| Crystal | Symmetry | Case | Method | Remark | Result |
|---|---|---|---|---|---|
| aqueous cleavage of the Si-C bond of Si(OH)3-CH2SiH3 (a cluster model of SiC or SiCO) by HF with H3O⁺ | - | 3 further explicit waters, etchant at 1 mol/L, its parts already together, dissociative path | LC-ωPBE-D3(BJ)/SMD//B3LYP-D4 | this method missed its lab check; no saddle was found, so a constrained structure stands in for it | Gibbs energy of the second transition state relative to the separated reactants (Si-C breaks, 25 °C) 148.9 kJ/mol |
| the reaction 1/2 [CoCl2]2(g) + 2 AlI3(g) → Co(s) + 2 AlClI2(g) + I2(g) | - | - | RPBE//rev-vdW-DF2 | this method missed its lab check, putting depositions too far uphill | reaction energy (electronic) -0.45 eV; reaction free energy at 200 °C with each gas at 1 bar -0.66 eV; reaction free energy at 300 °C with each gas at 1 bar -0.70 eV; reaction free energy at 400 °C with each gas at 1 bar -0.74 eV |
| the gas-phase dissociative electron attachment e⁻ + SF4Br → SF3Br + F⁻ | - | - | PBE0-D3(BJ)//ωB97X-D3(BJ) | not checked against measurements; a species has a lower, rearranged form; the neutral has a lower form | thermodynamic threshold (T = 0 K) -1.64 eV |
| a-In–Ga–Zn–O with cation ratio In:Ga:Zn = 10:1:1 | - | O atom (bonded to 3 In; to 3 In and 1 Zn without the defect; 1.62 Å from the defect) at an O vacancy (charge +2; the missing O was bonded to 3 In; nearest metals In at 2.3 Å, In at 2.3 Å, In at 2.5 Å, In at 3.1 Å and In at 3.2 Å) | r2SCAN | such values missed their lab check; a learned potential made the glass; the sign means little, as η is near 1 | NQCC C_Q for ¹⁷O 3.98 MHz; η (EFG) 0.94 |
| (110)-oriented W with a (2×1) superstructure of O in threefold hollows (one O per two surface W atoms) | - | reaction Hf(NMe2)4 → C8H23HfN4* + H* (by C-H scission, on the surface's metal atoms; Hf(NMe2)4 = tetrakis(dimethylamido)hafnium), simulation cell cross-section 1.13 nm² | optB88-vdW//r2SCAN+rVV10 | r2SCAN+rVV10 missed its lab check on barriers | transition-state energy relative to the separated reactants -2.17 eV |
| a-Si₂N₂O (NH₂: 1.7 nm⁻², OH: 3.4 nm⁻², NH: 3.4 nm⁻²) | - | reaction O-H* + HfCl4 → O-HfCl3* + HCl at a full inhibitor layer of (dimethylamino)trimethylsilane (bound by SiMe3(NMe2) + H* → SiC3H9* + C2H7N; 2.5 per nm²), less one molecule per cell,, surface cell area 1.18 nm², p = 10 Pa | transition-state theory on HSE06-D3(BJ)//r2SCAN+rVV10 | not checked against measurements; its edge-sharing tetrahedra may be unusually reactive; no saddle was found; one patch of a glass that a learned potential made; the products lie above the transition state; the slab has a lower form; with estimated vibrations | log10 of the reactive uptake coefficient at 250 °C 0.0 |
| Ti(Hf) substitutional point defect at the 180° domain wall with (100) wall plane in FE orthorhombic Pca2_1 HfO₂ | - | with the tetragonal pattern reversed and the polar layers in register, charge 0, defect at (0, 0, 0) of the non-polar parent's cell, one defect per 51 Å² of wall | r2SCAN on r2SCAN+rVV10 geometries | not checked against measurements | defect–domain-wall binding energy (positive = attractive) 0.138 eV; magnitude of the energy change of the defect from one domain to the other 0.001 eV |
| interstitial O in the stack Mo(110)/amorphous SiO₂/Mo(110), with 1.8 additional O/nm² | - | 1.2 angstrom from the electrode's outer atomic plane at interface no. 1, 8.9×10¹³ per square centimetre | r2SCAN | one site in one model; not checked against measurements | defect formation energy for electrons exchanged with the electrode Fermi level, with respect to O₂ molecules -4.13 eV |
| two-atom system of uncharged Hg and Pb in free space | - | lowest electronic state found, classical scattering, repulsive part of the potential, vs. center-of-mass energy | scalar-relativistic Hartree-Fock | not checked against measurements | diffusion cross section at 100 eV 6.38 Å²; diffusion cross section at 300 eV 4.25 Å²; diffusion cross section at 1000 eV 2.49 Å²; diffusion cross section at 3000 eV 1.43 Å² |
| 3C-SiC | F4̄3m | silicon interstitial (Siᵢ), 3C polytype, charge +1, spin 1/2, about Cs symmetry, nucleus: Si with 4 C at 1.80 to 1.93 Å and 1 Si at 2.32 Å, 2.32 Å from the atom with the most spin | PBEsol on HSE06 geometries | this charge is never the stable one; the state is in doubt | N↑ − N↓ in the atom's Voronoi cell 0.022 electrons |
| amorphous Al₂O₃ surface at a coverage of 7.2 OH per nm² | - | S atom (bonded to O of the surface; accepting 2 H bonds from O) of adsorbed atomic S, coverage 0.90 × 10¹⁴ cm⁻² | HSE06 ΔSCF on r2SCAN+rVV10 geometries | its lab check passed, but had no case like this; one small patch, and a learned potential made the glass; the surface is metastable, as it has a lower form; at best metastable, as a reacted form is lower; less sure, as electrons probably drifted into a level that the hole pulls down | S 2p3/2 XPS binding energy referred to the vacuum level of the surface before adsorption and calibrated to a single measured peak 167.59 eV |
| dissociative electron ionisation of an isolated SnFBr molecule giving neutral SnBr, F⁺ and 2 outgoing electrons | - | - | CCSD(T)//ωB97X-D3(BJ) | not checked against measurements | thermodynamic threshold (T = 0 K) 22.39 eV |